Simulation summary

When InGaZnO4 (R3m) with Nb on 11.1% of the In sites (1.4×10²¹ cm⁻³) (crystal with Ga and Zn in separate layers, periodic array of neutral dopants, at the undoped r2SCAN lattice, site symmetry m, no spin-orbit coupling) is calculated with TASK on r2SCAN geometries (remark: not checked against measurements; another form is close in energy, and other methods may prefer it; dopant states pin the Fermi level, so the carrier count is an estimate), the conduction band velocity normalized to the undoped band's at the level one electron per dopant would reach (corrected for the dopant array's band folding) is 0.93, the Bloch spectral weight of the unfolded CB where E$_F$ would lie if each dopant donated one electron is 87 %, the niobium admixture in the conduction band at the level reached if each dopant gave one electron is 7.5 % and the projected weight of the undoped conduction band on the atom to be replaced, at the level one electron per dopant would reach is 2.8 %.
We ran LAK on r2SCAN geometries on InGaZnO4 (R3m) with Sn on 11.1% of the Ga sites (1.4×10²¹ cm⁻³) (crystal with Ga and Zn in separate layers, periodic array of neutral dopants, at the undoped r2SCAN lattice, no spin-orbit coupling) (remark: not checked against measurements) and found that its relative band velocity at E$_F$ (doped/undoped, with the dopant-array band-folding correction) is 0.99, its retained spectral weight (unfolded band, Fermi surface) is 91 %, its contribution of tin orbitals to the band on the Fermi surface (FS) is 8.0 % and its percentage contribution of the replaced atom to the undoped band at the Fermi level is 1.9 %.